{"formula": "reaction SiHCl3* → SiCl3* + H* on Si-terminated C54-TiSi2(111) precovered with 3.9 (Cp) per nm²", "case": "lateral cell area: 1.82 nm²", "xc": "harmonic transition-state theory on RPBE//rev-vdW-DF2", "remark": "the layer has a lower arrangement that the search missed; DFT didn't follow the whole path; the saddle is mainly another motion than the bond's breaking; may be too fast, as any rise to the separated fragments isn't counted; the reactant is unbound in this method, so this means little", "log10(kf/s⁻¹) at 200 °C": -11.5, "log10(kf/s⁻¹) at 300 °C": -7.4, "log10(kf/s⁻¹) at 400 °C": -4.6}
{"formula": "bare GaP(110)", "case": "etch step SF4(g) → F (on 1 Ga) + SF3 (on 1 P) (SF4 breaking its S-F bond), 1.25 nm² cell", "xc": "r2SCAN+rVV10", "remark": "not checked against measurements", "reaction energy referenced to the separated reactants [eV]": -0.91}
{"formula": "amorphous In-Ga-Zn oxide (In:Ga:Zn = 1:1:2)", "case": "O atom (neighbours Ga at 1.93 Å (which has 4 O), Zn at 1.99 Å (3 O), Zn at 2.01 Å (4 O), Zn at 2.03 Å (4 O); 2.59 Å from the defect) at an O vacancy holding one H (charge -1; as H on metal; the missing O was bonded to 2 In and 2 Zn; nearest metals Zn at 1.9 Å, In at 2.1 Å, Zn at 2.7 Å, In at 3.0 Å and Ga at 3.2 Å)", "xc": "LAK on r2SCAN geometries", "remark": "such values missed their lab check; a learned potential made the glass; metals trap two of the electrons, and in HSE06 such forms are almost never as stable as charge +1", "¹⁷O QCC (C_Q) [MHz]": 2.18, "electric-field-gradient (EFG) asymmetry η": 0.53}
{"formula": "BN", "sg": "F-43m", "case": "Mg on B's site next to Mg on B's site, charge -1, spin 1/2, about C2v symmetry, nucleus: N with 4 B at 1.54 to 1.58 Å, 2.37 Å from the atom with the most spin, mean of 4 alike", "xc": "hybrid DFT (HSE06)", "nitrogen-14 hyperfine interaction tensor eigenvalue closest to zero [MHz]": 1.52, "intermediate-magnitude principal value of the ¹⁴N hyperfine tensor [MHz]": 1.69, "¹⁴N HFC tensor principal value of greatest magnitude [MHz]": 9.00, "core-polarization contribution to the ¹⁴N isotropic hyperfine coupling constant [MHz]": -2.27}
{"formula": "reaction Mo(PhEt)2* → Mo(cyclo[C(CHCH3)CHCHCHCHCH])(PhEt)* + H* on Mo(321) precovered with 7.8 H per nm²", "case": "1.67 nm² cell, PhEt: ethylbenzene", "xc": "optB88-vdW//rev-vdW-DF2", "remark": "the same calculation in rev-vdW-DF2 missed its lab check on clean surfaces' barriers; any barrier to entering the layer is left out", "transition-state energy relative to the gas-phase reactant [eV]": -3.98}
{"formula": "niobium diboride (NbB2)", "sg": "P6/mmm", "case": "Ir_{i} diffusion", "xc": "DFT (r2SCAN)", "Bader charge on Ir at the saddle point [e]": -0.90, "magnetic moment of Ir at the transition state [μ_B]": 0, "relaxation volume at the saddle point [Å^3]": 27.5, "closest Ir-B contact in the saddle-point configuration [Å]": 2.10, "closest Ir-Nb contact in the saddle-point configuration [Å]": 2.23}
{"formula": "reaction HfCpCl3* → HfCpCl2* + Cl* on Hf/N-terminated HfN(100)", "xc": "optB88-vdW//rev-vdW-DF2", "remark": "this method puts whole depositions too far uphill", "reaction energy relative to isolated adsorbed species, without coadsorbate interactions [eV]": -0.04}
{"formula": "amorphous-phase Ga2O3", "case": "hydroxyl's O at interstitial H (charge +1)", "xc": "LAK with a full core hole on r2SCAN geometries", "remark": "such values missed their lab check; a learned potential made the glass; some sites include a lasting rearrangement of the glass", "average defect-induced shift in the oxygen K-edge absorption onset over 31 sites, each referenced to the same atom without the defect [eV]": 1.74, "shift of the O K-edge absorption threshold with respect to the same atom in the absence of the defect, minimum across 31 sites [eV]": 0.82, "edge-onset shift ΔE in the O K-edge absorption spectrum versus the same atom in the defect-free host, highest of 31 sites [eV]": 2.92, "site-to-site variation in the shift of the oxygen K-edge onset (1σ, 31 sites) [eV]": 0.54, "averaged shift in the absorption threshold energy of the O K edge relative to the same atom without the defect, 26 sites bonded to 2 Ga [eV]": 1.77, "averaged shift in the absorption threshold energy of the O K edge relative to the same atom without the defect, 5 sites bonded to 3 Ga [eV]": 1.58}
{"formula": "Ru50Zr50 in amorphous form", "case": "melted and then quenched", "xc": "DFT (PBEsol)", "remark": "a learned potential made the glass", "Ru–Ru distance of closest approach [Å]": 2.44, "shortest d(Ru–Zr) [Å]": 2.43, "Zr–Zr distance of closest approach [Å]": 2.76}
{"formula": "SiMe3(NMe2) adsorbed on bare monoclinic ZrO2(001)", "case": "coverage 0.93 per nm², intact", "xc": "RPBE-D3//r2SCAN+rVV10", "remark": "not checked against measurements; the surface is metastable, as it has a lower form; a bond of the surface opens", "binding energy to the surface (negative if bound) [eV]": -1.40}
{"formula": "bare Cu(111)", "case": "surface Cu atom (bonded to 9 Cu, and to S of the adsorbate; 0.1 Å above the adsorbate-free surface's top heavy atom; one of 2 alike) beside intact adsorbed Me2S2, coverage 1.14 per nm²", "xc": "r2SCAN on r2SCAN+rVV10 geometries", "remark": "at best metastable, as a reacted form is lower", "Cu Bader charge (ground state) [e]": 0.08, "final-state partial charge on Cu from Bader analysis, including the charge of the core hole [e]": 0.58}
{"formula": "Al2AsSb", "sg": "P-4m2", "case": "palladium substituting for aluminum (Pd_{Al}), ordered alloy", "xc": "DD-RSH-CAM", "highest stable charge state [e]": 1}
{"formula": "titanium-doped Hf0.75Zr0.25O2 in the polar Pca2_1 phase, Ti on 3.12% of cation sites", "case": "zero external stress, one Hf23Zr8TiO64 SQS supercell, one domain, index 1 for the long axis and 3 for the polar axis, pointing along P relative to fluorite", "xc": "hybrid DFT (HSE06)", "remark": "not checked against measurements", "elastic stiffness constant C11 [GPa]": 334, "elastic stiffness constant C22 [GPa]": 407, "elastic stiffness constant C33 [GPa]": 400, "elastic stiffness constant C23 [GPa]": 123, "elastic stiffness constant C13 [GPa]": 85, "elastic stiffness constant C12 [GPa]": 122}
{"formula": "a-InGaZnO4 with OH coverage of 6.9 nm⁻²", "case": "N atom (in C4H12N2Zr; bonded to 2 C and Zr) of the adsorbed product of the step O-H* + O-Zr(NMe2)3* → (O)2Zr(NMe2)2* + HNMe2 (earlier: Zr(NMe2)4 binds at O-H and loses NMe2 as HNMe2), surface coverage 0.86 nm⁻²", "xc": "PBEsol ΔSCF on r2SCAN+rVV10 geometries", "remark": "not checked against measurements; one small patch, and a learned potential made the glass; the surface is metastable, as it has a lower form; the product may have lower forms", "N 1s XPS chemical shift referenced to nitrogen bonded to 2 C and Zr in gaseous tetrakis(dimethylamido)zirconium(IV) [eV]": -0.64}
{"formula": "MgSe4Zn3", "sg": "P-43m", "case": "bismuth substituting for magnesium (Bi_{Mg}), ordered alloy", "xc": "r2SCAN with HSE06 band edges + a polaron self-interaction correction", "ZPL energy for hole capture by the 0 charge state [eV]": 2.08, "Franck–Condon shift for hole capture at charge 0 [eV]": 0.75, "avg. phonon energy (h⁺ capture at q = 0) [meV]": 13, "lower limit of the Huang-Rhys parameter for hole capture at q = 0": 57.8, "classical barrier ΔEb for non-radiative hole capture in the 0 charge state [eV]": 0.58, "PL band width W(300 K) for hole capture by the 0 state [eV]": 0.47}
{"formula": "Si vacancy (V_Si) near the Al2O3/4H-SiC(0001) interface", "case": "3.3 Å inside 4H-SiC from interface 1, where its Si face (0001) meets Al2O3, site bonded to 4 C", "xc": "TASK", "remark": "one site in one model; the same calculation in HSE06 missed its lab check", "U_eff = E(q+1) + E(q−1) − 2E(q) at q = -2 [eV]": 0.50, "U_eff = E(q+1) + E(q−1) − 2E(q) at q = -3 [eV]": 0.57}
{"formula": "B1 magnesium oxide", "case": "rhodium substituting for magnesium (Rh_{Mg}), total magnetization (μB): 1 for q = +2, 0 for q = +1", "xc": "HISS", "remark": "the carrier changes its orbital on the way; such barriers missed their lab check, and real ones can be far lower", "Marcus activation energy for hole capture by the defect in charge state +1 [eV]": 0.00}
{"formula": "α-cristobalite SiO2(101) with 4.9 F per nm²", "case": "one impact of a neutral 50 eV Ar atom, incident along the normal, on a line that passes 0.67 Å from F 0.9 Å above the top and 1.21 Å from Si 0.6 Å below the top, slab at 0 K", "xc": "DFT (r2SCAN)", "remark": "not checked against measurements; one trajectory, not a mean", "net energy change of the relaxed slab plus any departed species at rest, relative to the pristine slab and the free projectile [eV]": 3.39}
{"formula": "intermediate species in the vapor-phase ligand exchange of In(C2H5)2Cl with Zn(C2H5)2 producing In(C2H5)3 and Zn(C2H5)Cl", "case": "multiplicity 1, old and new bonds coexisting, off-pathway", "xc": "PBE0-D3(BJ)//ωB97X-D3(BJ)", "remark": "not checked against measurements", "ΔH_298 with respect to the isolated reactants [kJ mol⁻¹]": -58.0}
{"formula": "fluorinated monoclinic HfO2(-111), with 18.3 F per nm², after adding 3.1 HF per nm²", "case": "one impact of a neutral 25 eV Ar atom, incident along the surface normal, on a trajectory passing 1.60 Å from the F atom 2.5 Å below the top and 0.76 Å from the F atom 3.6 Å below the top, substrate at 0 K, at the moment of maximum force on the projectile", "xc": "PBEsol on r2SCAN geometries", "remark": "not checked against measurements; one trajectory, not a mean", "potential energy relative to the slab at rest and the projectile at infinity [eV]": 8.55}
{"formula": "amorphous oxide with a metal composition of In:Ga:Zn = 3:1:1", "case": "Ga atom (with a share of the trapped electrons; neighbours O at 1.91, 1.91 and 2.01 Å; nearest metal In at 2.86 Å; 1.44 Å from the defect) at an O vacancy with one H 2.9 Å away (charge -1; as H on metal; the missing O was bonded to 2 In, 1 Ga and 1 Zn; the metals nearest to the vacant site are Ga at 1.4 Å, In at 2.0 Å, In at 2.2 Å, Zn at 2.4 Å and Ga at 3.2 Å)", "xc": "DFT (r2SCAN)", "remark": "not checked against measurements; a learned potential made the glass; the structure isn't a minimum in HSE06; it may ionize in a larger cell; metals trap two of the electrons, and in HSE06 such forms are almost never as stable as charge +1; without the cell's charged background, about 0.2 eV higher per unit of positive charge; with the core hole its sign may differ", "initial-state Ga 1s core-level binding energy shift relative to the Ga average in the defect-free film [eV]": 0.18, "initial-state ΔBE(Ga 1s) vs. the same atom without the defect [eV]": 0.00}
{"formula": "amorphous oxide with a metal composition of In:Ga:Zn = 5:1:6", "case": "In atom (neighbours O at 2.06, 2.06, 2.07 and 2.07 Å; nearest metal Zn at 3.03 Å; 2.27 Å from the defect) at an O vacancy (charge +1; the missing O was bonded to 2 In and 2 Zn; nearest metals Zn at 2.1 Å, In at 2.1 Å, Zn at 2.2 Å, In at 2.3 Å and Ga at 3.7 Å)", "xc": "LAK on r2SCAN geometries", "remark": "not checked against measurements; a learned potential made the glass; the structure isn't a minimum in HSE06; it may ionize in a larger cell; the isotropic part lacks core polarization; this form is never the stable one in HSE06", "a_iso(¹¹⁵In) [MHz]": 241, "principal value of A(¹¹⁵In) with the smallest magnitude [MHz]": 229, "A_mid(¹¹⁵In) (hyperfine principal value of intermediate magnitude) [MHz]": 232, "¹¹⁵In hyperfine interaction along the principal axis of strongest coupling [MHz]": 261}
{"formula": "the reaction Ti(N(CH3)2)CpN* → Ti(N(CH3)2)(Cp)* + N* on N/Ti-terminated TiN(100)", "xc": "harmonic transition-state theory on r2SCAN+rVV10//rev-vdW-DF2", "remark": "the same calculation in rev-vdW-DF2 missed its lab check on barriers", "log10(kf/s⁻¹) at 200 °C": -17.6, "log10(kf/s⁻¹) at 300 °C": -12.2, "log10(kf/s⁻¹) at 400 °C": -8.3, "log10 of the reverse rate constant in s⁻¹ at 300 °C, per site at unit coverages": 10.6}
{"formula": "non-crystalline In-Ga oxide of metal composition In:Ga = 3:1", "case": "O atom (bonded to 2 In and 1 Ga at 1.85 to 2.25 Å), defect-free, melt-quenched sample 5", "xc": "HSE06 on r2SCAN geometries", "remark": "such values missed their lab check; a learned potential made the glass", "¹⁷O QCC (C_Q) [MHz]": 5.11}
{"formula": "cyclo[CCHCHCHCH] adsorbed on Si-terminated NiSi2(111) precovered with 5.2 CH3 per nm²", "case": "lateral cell area: 1.15 nm²", "xc": "RPBE//rev-vdW-DF2", "remark": "the same calculation in rev-vdW-DF2 missed its lab check on clean surfaces", "ΔEf [CH4(g)/H2(g) reference] [eV]": 7.83, "change in adsorption energy relative to the clean surface (positive = weaker binding) [eV]": 0.85}
{"formula": "single F atom inserted into amorphous Ru37Ta37N26", "case": "one model cell, saddle point controlling the easiest unbounded migration path, neighbouring Ta (2.07, 2.12 Å) and Ru (2.17 Å), no ZPE", "xc": "DFT (r2SCAN)", "remark": "not checked against measurements; a most stable site has a host atom moved to another place, and a lower one may have been missed; for H in metallic glasses such barriers are mostly above the measured ones; a learned potential made the glass", "activation energy for diffusion [eV]": 2.90}
{"formula": "the fourth transition state in the aqueous cleavage of the Zr-O bond of Zr(OH)3-OZr(OH)3 (a cluster model of ZrO2) by two HF", "case": "3 further explicit waters, etchant at 1 mol/L, its parts already together, a path on which the metal first binds the new group; at this point: 2 H transfers", "xc": "ωB97M-V/SMD//B3LYP-D4", "Wiberg bond order between the central Zr and the leaving O": 0.31, "intrinsic atomic orbital partial charge on the central zirconium atom [e]": 1.80, "IAO-derived partial atomic charge on the O being displaced [e]": -0.77}
{"formula": "ruthenium monosilicide (RuSi)", "sg": "Pm-3m", "case": "vacancy-assisted cobalt migration, substitutional on the Si site, paired with V_Si", "xc": "DFT (r2SCAN)", "remark": "not checked against measurements; a structure wasn't relaxed in its final electronic state; may not be converged with the cell's size", "vacancy–solute binding energy, positive for attraction [eV]": -0.24}
{"formula": "intergranular diffusion of C in fcc Ir along the (321)[-111] symmetric tilt CSL boundary (Σ7)", "xc": "DFT (PBEsol)", "remark": "the same calculation in r2SCAN missed its lab check", "E_seg relative to the most stable bulk Ir site (negative = bound) [eV]": -1.38}
{"formula": "initially bare Al(111), then modified (added O: 7.3 per nm²)", "case": "recoil ejection of O from the surface, kick along the outward normal to the O atom, which has 3 O-Al bonds to the surface and is outermost, 0.83 nm² cell at 0 K", "xc": "DFT (r2SCAN)", "pre-kick mean O-Al bond length to the surface [Å]": 1.81, "QTAIM charge of the kicked O atom prior to the kick [e]": -1.73, "avg. Bader charge (bonded Al neighbors, pre-kick) [e]": 1.52}
{"formula": "4H-silicon carbide", "case": "magnesium–boron complex (Mg_{Si}–B_{Si}), 4H polytype, charge +1, spin 1, on the quasi-cubic site of Si and the quasi-cubic site of Si, about C1 symmetry, nucleus: B with 4 C at 1.62 to 1.82 Å, part of the defect, 3.62 Å from the atom with the most spin", "xc": "PBEsol on HSE06 geometries", "isotropic component of the boron-11 hyperfine interaction [MHz]": -0.47, "A_dip(¹¹B) (A∥ = A_iso + 2A_dip) [MHz]": 0.04, "e²qQ/h for ¹¹B [MHz]": 1.91, "atomic spin population (Voronoi partitioning) [electrons]": 0.003}
{"formula": "α-alumina", "case": "oxygen–chlorine complex (O_{i}–Cl_{O}), charge 0, spin 1/2, about C1 symmetry, nucleus: Al with 7 O at 1.87 to 2.18 Å, 1.95 Å from the atom with the most spin", "xc": "hybrid DFT (HSE06)", "remark": "this charge is never the stable one; the isotropic part lacks core polarization", "²⁷Al principal hyperfine constant Aii (smallest in magnitude) [MHz]": -29.4, "intermediate-magnitude principal component of A(²⁷Al) [MHz]": -30.0, "principal ²⁷Al hyperfine coupling of largest magnitude [MHz]": -32.2}